Calculated properties

| compound | space group | case | functional | remark | result |
|---|---|---|---|---|---|
| 9R-BaRuO<sub>3</sub> | - | In-for-Ru substitution (InRu) (site 1 of 2), sublattice concentration 1/6 | optPBE-vdW | - | density of electronic states g(E) within roughly 0.4 eV on either side of the Fermi level 0.588 states/eV per atom |
| TbCu4In | F-43m | - | HSE | - | density of electronic states g(E) within roughly 0.4 eV on either side of the Fermi level 0.142 states/eV per atom; spin polarization near the Fermi level -6.96 %; largest local magnetic moment (spin contribution) 6.052 μ_B |
| As5 In8 N3 | I-4m2 | neutral vacancy on the N sublattice (VN) (site 1 of 2), 32-site supercell | HSE | - | density of electronic states g(E) within roughly 0.4 eV on either side of the Fermi level 0.136 states/eV per atom |
| Pt1 Ti3 | Pm-3n | - | optB88-vdW | - | density of electronic states g(E) within roughly 0.4 eV on either side of the Fermi level 1.251 states/eV per atom |
| O12 Sr3 Ta4 | Im-3 | - | r2SCAN+SOC | doubtful | density of electronic states g(E) within roughly 0.4 eV on either side of the Fermi level 0.166 states/eV per atom |
| Ag1 In4 | I4/mmm | neutral vacancy on the Ag sublattice (VAg), 25-site supercell | LDA | doubtful | density of electronic states g(E) within roughly 0.4 eV on either side of the Fermi level 0.410 states/eV per atom |
| B3 Nb2 | Cmcm | - | vdW-DF2 | - | density of electronic states g(E) within roughly 0.4 eV on either side of the Fermi level 0.296 states/eV per atom |
| MgSc2Hf | P4/mmm | neutral Hf-on-Mg antisite, 48-atom cell | HSEsol | - | density of electronic states g(E) within roughly 0.4 eV on either side of the Fermi level 0.791 states/eV per atom |
| Pt3 Te8 | R-3 | neutral vacancy on the Te sublattice (VTe) (2-fold site), 33-site supercell | r2SCAN+D3(BJ) | - | density of electronic states g(E) within roughly 0.4 eV on either side of the Fermi level 0.462 states/eV per atom |
| Mo2 Te8 Ti1 W1 | P-6m2 | - | r²SCAN | - | density of electronic states g(E) within roughly 0.4 eV on either side of the Fermi level 0.228 states/eV per atom |
| Mg1 P3 Rh4 Y2 | C222 | Sb-for-P substitution (SbP) (8-fold site), sublattice concentration 1/9 | r²SCAN | - | density of electronic states g(E) within roughly 0.4 eV on either side of the Fermi level 0.429 states/eV per atom |
| Pd2 V1 Zn1 | P4/mmm | neutral Pd-on-Zn antisite (Pd<sub>Zn</sub>), 32-site supercell | GGA-PBEsol | - | density of electronic states g(E) within roughly 0.4 eV on either side of the Fermi level 0.685 states/eV per atom |
| rock salt GaTe | - | - | LDA | doubtful | density of electronic states g(E) within roughly 0.4 eV on either side of the Fermi level 0.471 states/eV per atom |
| Co1 Fe1 Mn1 Ni2 Pd2 Pt5 | Pm | - | r²SCAN | - | density of electronic states g(E) within roughly 0.4 eV on either side of the Fermi level 0.790 states/eV per atom; spin polarization near the Fermi level -44.32 %; largest local magnetic moment (spin contribution) 3.852 μ_B |
| La1 P1 Pt2 Sn1 | Cmme | - | GGA-PBEsol | doubtful: the average over energy may be far from the value at the Fermi level itself, and can even change the other way | density of electronic states g(E) within roughly 0.4 eV on either side of the Fermi level 0.479 states/eV per atom |
| Cd1 P1 Pd5 | P4/mmm | - | LAK | - | density of electronic states g(E) within roughly 0.4 eV on either side of the Fermi level 0.347 states/eV per atom |
| A15 V<sub>3</sub>Al | - | Mo-for-Al substitution (Mo<sub>Al</sub>), sublattice concentration 1/8 | r²SCAN | - | density of electronic states g(E) within roughly 0.4 eV on either side of the Fermi level 1.204 states/eV per atom; spin polarization near the Fermi level -7.46 %; total magnetic moment per cell 8.522 μ_B; largest local magnetic moment (spin contribution) 0.302 μ_B |
| Ag2 Al2 La1 | I4/mmm | - | r²SCAN | - | density of electronic states g(E) within roughly 0.4 eV on either side of the Fermi level 0.572 states/eV per atom |
| Hf2 Se2 Te4 Zr1 | P3m1 | - | r²SCAN | - | density of electronic states g(E) within roughly 0.4 eV on either side of the Fermi level 0.165 states/eV per atom |
| S1 Sb3 Te4 Y8 | R-3m | Si-for-Sb substitution (SiSb), sublattice concentration 1/6 | r²SCAN | - | density of electronic states g(E) within roughly 0.4 eV on either side of the Fermi level 0.404 states/eV per atom |
| Fe1 Mo1 V6 | Pm-3 | neutral vanadium-on-Fe antisite, 32-site supercell | GGA-PBEsol | - | density of electronic states g(E) within roughly 0.4 eV on either side of the Fermi level 1.151 states/eV per atom |
| Co3 Cu1 O1 | Pm-3m | - | GGA-PBEsol | - | density of electronic states g(E) within roughly 0.4 eV on either side of the Fermi level 1.060 states/eV per atom; spin polarization near the Fermi level -81.15 %; largest local magnetic moment (spin contribution) 1.247 μ_B |
| hcp Ru | P63/mmc | - | LDA | - | density of electronic states g(E) within roughly 0.4 eV on either side of the Fermi level 0.803 states/eV per atom |
| SrPtAl6 | P4/mmm | Cu substituting for Pt, 1 in 4 | SG4 | - | density of electronic states g(E) within roughly 0.4 eV on either side of the Fermi level 0.283 states/eV per atom |
| C2 S1 Sc4 Se1 | P-6m2 | N-for-C substitution (NC), sublattice concentration 1/8 | GGA-PBEsol | - | density of electronic states g(E) within roughly 0.4 eV on either side of the Fermi level 0.176 states/eV per atom |
| Hf3 N6 Ta1 Ti2 | C2/m | - | r²SCAN | - | density of electronic states g(E) within roughly 0.4 eV on either side of the Fermi level 0.375 states/eV per atom |
| Bi2 Ge3 Te6 | P1 | Al-for-Ge substitution (AlGe) (site 3 of 3), sublattice concentration 1/9 | rVV10 | - | density of electronic states g(E) within roughly 0.4 eV on either side of the Fermi level 0.229 states/eV per atom |
| SrMgCu10 | Pmmm | neutral Cu vacancy (site 2 of 5), 24-atom cell | OFR2 | - | density of electronic states g(E) within roughly 0.4 eV on either side of the Fermi level 0.343 states/eV per atom |
| Zn4Ga5Al2 | C2/m | - | optB86b-vdW | - | density of electronic states g(E) within roughly 0.4 eV on either side of the Fermi level 0.347 states/eV per atom |
| ordered Hf<sub>2</sub>Ge<sub>0.5</sub>Si<sub>0.5</sub> | P4/mcc | Ti-for-Hf substitution (TiHf), sublattice concentration 1/16 | GGA-PBEsol | - | density of electronic states g(E) within roughly 0.4 eV on either side of the Fermi level 0.478 states/eV per atom |
| Pt3 Se5 Te5 V2 | P1 | - | r2SCAN+D3(BJ) | - | density of electronic states g(E) within roughly 0.4 eV on either side of the Fermi level 0.381 states/eV per atom; spin polarization near the Fermi level 44.66 %; largest local magnetic moment (spin contribution) 1.506 μ_B |
| Mo1 Ni4 Si4 Ti3 | Pm | - | SCAN | - | density of electronic states g(E) within roughly 0.4 eV on either side of the Fermi level 0.590 states/eV per atom |